* C14H9ClN2O2 (P2_1): r²SCAN+rVV10 elastic constant C46 -5.2 GPa
* CsTlRuCl6 (P312): r²SCAN+rVV10 effective mass of electrons 6.70 mₑ
* P1 Sc2 Sn1 (R-3m): r2SCAN C_abs/V of a small sphere in water (400–700 nm) 16 μm²/μm³, C_abs/V of a small sphere in water (700–1350 nm) 4.7 μm²/μm³
* Au5 Sc3 (P-62m): r2SCAN Sc 3d electron count per atom (filled states) 1.9, normalized first moment of the occupied Sc 3d projected density of states about E_F -2.68 eV, Au 5d electron count per atom (filled states) 9.6, normalized first moment of the occupied Au 5d projected density of states about E_F -5.15 eV
* Cu2 Ge1 Pt5 (Pbam): r2SCAN average Bader charge of Pt -0.35 e, average Bader charge of Cu 0.46 e, average Bader charge of Ge 0.84 e
* Li1 O6 Sr3 Ta1 (R-3c): r2SCAN effective mass of electrons 1.10 mₑ
* C3H4F3NO (P21/c): r²SCAN+rVV10 shifted to the HSE06 gap refractive index (589 nm, 18° from c) 1.41, refractive index for 589 nm light polarised parallel to the b-axis 1.49, refractive index at 589 nm for light polarized at 38° to a 1.60
* B6 Ba2 Mg1 O12 (R-3): r2SCAN splitting of the top two valence bands 0.07 eV
* Au6SnSb (I4/mmm): r2SCAN Au 5d electron count per atom (filled states) 9.7, normalized first moment of the occupied Au 5d projected density of states about E_F -4.60 eV, Sn 5s electron count per atom (filled states) 1.7, normalized first moment of the occupied Sn 5s projected density of states about E_F -7.23 eV, Sn 5p electron count per atom (filled states) 2.6, normalized first moment of the occupied Sn 5p projected density of states about E_F -4.45 eV
* C19H15N3O2 (P-1): r²SCAN+rVV10 N 2p electron count per atom (filled states) 3.6, occupied N 2p band centre relative to the VBM -4.34 eV
* Ir1 La1 Mn1 Si2 (I-4m2): r2SCAN shear elastic modulus 83.9 GPa, Young modulus 207 GPa, negative ratio of transverse to axial strain 0.23, density ρ 8.30 g/cc, bulk modulus B 128 GPa, A_U 0.18
* O6 Ti1 W1 Zn1 (P-31c): r²SCAN shifted to the HSE06 gap ordinary refractive index at 589 nm 2.47, refractive index along the c axis at 589 nm 2.27
* Rb2CoNp3O12 (R-3m): HSE06 computed band-gap energy 2.74 eV
* Si1 Sn3 Ti5 (P6_3/mcm): r2SCAN average Bader volume of Ti 12.0 Å3, average Bader volume of Sn 27.0 Å3, average Bader volume of Si 19.7 Å3
* Sb1 Se3 Sn4 (I4/mmm): r²SCAN+rVV10 volume 27.2 Å3/atom
* Ce1 S2 Y1 (R-3m): r2SCAN first-neighbor distance r(Y–S) 2.77 Å, first-neighbor distance r(Ce–S) 2.90 Å
* As1 K1 O5 V1 (Pna2_1): r²SCAN+U shifted to the HSE06 gap real part of the refractive index for E ∥ a at 589 nm 1.86, refractive index for 589 nm light polarised parallel to the b-axis 1.85, refractive index along the c axis at 589 nm 1.93
* Mg2 Pd3 Zn4 (C2/m): r2SCAN incompressibility 111 GPa
* Br6 In1 Sn1 Tm1 (P312): r²SCAN+rVV10 (remark: 4f levels left out) ΔE_hull 38 meV/atom, density ρ 4.56 g/cc, DFT+SOC formation energy -1.345 eV/atom
* ScAg8 (I4/mmm): r2SCAN average Bader charge of Sc 1.63 e, average Bader charge of Ag -0.20 e
* Al8 Ba3 La1 (R3m): r2SCAN density of electronic states at ε_F 0.39 per eV per atom
* MgPtSn2 (P21/m): r2SCAN E_f -0.41 eV/atom
* szomolnokite (FeSO4·H2O): HSE06 computed band-gap energy 4.34 eV
* TaVMn2Ir2Al2 (P-4m2): r2SCAN (remark: metallic, and in good metals electrons carry most of the heat) Pugh's ratio B/G 1.79, longitudinal speed of sound 6.02 km/s, transverse speed of sound 3.41 km/s, Debye-averaged speed of sound 3.79 km/s, Debye temp. 475 K, glass limit of κ_lat 1.3 W/mK
* La2MgAu4Sn (P-3m1): r2SCAN (remark: metallic, and in good metals electrons carry most of the heat) Pugh's ratio B/G 4.22, longitudinal speed of sound 3.18 km/s, transverse speed of sound 1.35 km/s, Debye-averaged speed of sound 1.53 km/s, Debye temp. 158 K, glass limit of κ_lat 0.40 W/mK
* Cl6 Os1 Tl2 (C2/m): r²SCAN+rVV10 effective mass of electrons 3.80 mₑ
* C4H6O6 (P-1): r²SCAN+rVV10 first-neighbor distance r(H–O) 0.98 Å, first-neighbor distance r(C–H) 1.09 Å, first-neighbor distance r(C–O) 1.22 Å
* Sr2Ru2GeSi (P4mm): r2SCAN real part of the dielectric function at 633 nm 3.1, Im(ε) at 633 nm 11
* Ge1 Mn1 O1 (P1): r2SCAN net magnetization 0.00 μ_B/atom
* C1 Co1 Fe1 Ge2 Y2 (Cm): r2SCAN elastic constant C44 94.6 GPa, elastic constant C55 59.2 GPa, elastic constant C66 64.8 GPa, elastic constant C15 6.7 GPa, elastic constant C25 9.5 GPa, elastic constant C35 -24.2 GPa
* P2 Rb1 S7 V1 (C2): r²SCAN+rVV10 Pugh's ratio B/G 1.70, longitudinal speed of sound 3.97 km/s, transverse speed of sound 2.28 km/s, Debye-averaged speed of sound 2.53 km/s, Debye temp. 262 K, glass limit of κ_lat 0.57 W/mK
* Ba1 Ir1 O6 Pd1 (P312): r2SCAN band gap pressure coefficient -3.7 meV/GPa, computed V(dE_g/dV) 0.35 eV, computed slope of the minimum direct gap vs. ln(V/V_0) -0.04 eV, d ln μ/d ln V of the magnetic moment μ 0.13, bulk modulus B 93.5 GPa